Simulation summary

At the LAK ΔSCF on r2SCAN geometries level, an In atom (with a share of the trapped electrons; neighbours O at 2.09, 2.11 and 2.19 Å; nearest metal In at 2.81 Å; 3.85 Å from the defect) at interstitial H (charge -1; as a hydroxyl; nearest metals Zn at 2.4 Å, Ga at 2.5 Å, In at 2.6 Å, In at 2.7 Å and In at 2.8 Å) in a-InGaZnO (In:Ga:Zn = 5:1:3) (remark: not checked against measurements; a learned potential made the glass; metals trap two of the electrons, and in HSE06 such forms are almost never as stable as charge +1; without the cell's charged background, about 0.2 eV higher per unit of positive charge) shows a core-electron binding energy shift ΔCEBE of In 3d from the In mean in the defect-free film of -0.37 eV.

According to r2SCAN ΔSCF, an In atom (neighbours O at 2.11, 2.14, 2.14, 2.23 and 2.25 Å; nearest metal In at 2.96 Å; 3.76 Å from the defect) at an O vacancy (charge +2; the missing O was bonded to 4 In and 1 Ga; nearest metals Ga at 2.2 Å, In at 2.2 Å, In at 2.4 Å, In at 2.5 Å and In at 2.6 Å) in amorphous In-Ga oxide (In:Ga = 3:1) (remark: not checked against measurements; a learned potential made the glass; includes a lasting rearrangement of the glass; without the cell's charged background, about 0.2 eV higher per unit of positive charge) has a core-electron binding energy shift ΔCEBE of In 3d from the In mean in the defect-free film of 0.44 eV.